reduced-density amorphous InGaZnO4 (ρ = 4.75 g cm⁻³), In atom (bonded to 6 O; 2.03 Å from the defect) at an O vacancy (charge +2; the missing O was bonded to 3 In and 1 Ga; nearest metals In at 2.0 Å, Ga at 2.2 Å, In at 2.4 Å, In at 2.8 Å and Zn at 3.5 Å) by HSE06 on r2SCAN geometries (remark: such values missed their lab check, which had only other elements; a learned potential made the glass) -> quadrupole coupling C_Q of ¹¹⁵In 336 MHz